* RaHgSe in P4/nmm, no. 129: r²SCAN+rVV10 cell volume per atom 34.5 Å³/atom